Compound & Space group & Functional & Cohesive energy by the RPA [eV per atom] & Formation energy by the RPA [eV per atom] & experimental value \\
\hline
Mg3Cd & P6_3/mmc & the RPA on formation and cohesion (on r2SCAN's orbitals) & 1.33 & -0.054 & formation enthalpy = -22 kJ/mol for Mg3Cd (D019) \\